Q: What does rev-vdW-DF2 give for an atomically thin sheet of In2O (indium suboxide) (two layers, turned 180°, In over In)?
A: The density of states within about 0.2 eV of the Fermi level is 0.122 states/eV per atom.